Calculated properties

A neutral native N interstitial in monoclinic N5Ti6 (C2/m) (33-atom cell, N-rich) was studied in rev-vdW-DF2 (remark: doubtful: it includes the strain energy of another functional's geometry), where its defect formation energy equals -2.74 eV.
A neutral Pt monovacancy (site 1 of 3) in tetragonal AlMg2Pt4Si3 (P-4m2) (40-atom cell, from the pure elements) was studied in MACE-MPA-0 (machine-learned potential), where its defect formation energy equals 1.71 eV.
A neutral Ir monovacancy in rhombohedral Cu2IrNiSc4 (R-3m) (32-atom cell, from the pure elements) was studied in r²SCAN, where its defect formation energy equals 2.99 eV.
A neutral Ga monovacancy (site 4 of 4) in rhombohedral As2Ga3Sb (R3) (24-atom cell, from the pure elements) was studied in PET-OMat-S (machine-learned potential), where its defect formation energy equals 2.63 eV.
Within HSE06, a neutral N monovacancy (site 4 of 7) in monoclinic HfN7Nb2Zr4 (Cm) (42-atom cell, from the pure elements) (remark: doubtful: it includes the strain energy of another functional's geometry) is found to have a defect formation energy of 2.14 eV.
A neutral Na-on-Mg antisite in cubic H6IrMgNa (F-43m) (36-atom cell, from the pure elements) was studied in PBEsol, where its defect formation energy equals 2.45 eV.
A neutral Na monovacancy in monoclinic GaI4In2Na (P2/m) (32-atom cell, from the pure elements) was studied in WC (remark: doubtful: it includes the strain energy of another functional's geometry), where its defect formation energy equals 2.38 eV.
A neutral native In interstitial in monoclinic AsIn3P2 (Pm) (24-atom cell, from the pure elements) was studied in MS2 (remark: doubtful: it includes the strain energy of another functional's geometry), where its defect formation energy equals 3.41 eV.
A neutral Se-on-Te antisite (site 7 of 7) in WV3SeTe7 (R3m) (36-atom cell, from the pure elements) was studied in PET-OMat-S (machine-learned potential) (remark: doubtful: it includes the strain energy of another functional's geometry), where its defect formation energy equals -0.57 eV.
A neutral As vacancy (site 1 of 2) in Ga4N3As (Pm) (32-atom cell, from the pure elements) was studied in r2SCAN+rVV10+SOC (remark: doubtful: it includes the strain energy of another functional's geometry), where its defect formation energy equals 0.23 eV.
A neutral Cr monovacancy in rhombohedral Ag2Cr3S8Ta (R-3m) (28-atom cell, from the pure elements) was studied in r2SCAN+rVV10 (remark: doubtful: it includes the strain energy of another functional's geometry), where its defect formation energy equals 4.63 eV.
Within r²SCAN, a neutral Pd monovacancy (11-fold site) in tetragonal AsAuPd5 (P4/mmm) (28-atom cell, from the pure elements) is found to have a defect formation energy of 1.10 eV.